Calculated properties

FeNi3 in Cmmm, on the lattice of PdNi3 by DFT-PBE -> electronic DOS in a window of about ±0.2 eV centered on the Fermi energy 1.136 states/eV per atom, average Fermi velocity 2.653 10⁵ m/s, degree of spin polarisation around E_F -71.43 %, largest on-site spin moment 2.839 μ_B; vs experiment: unstrained FeNi3 (phase not stated): ordered moment = 2.97 μB (for Fe, ordered alloy, order about 0.9 assumed, neutron diffraction)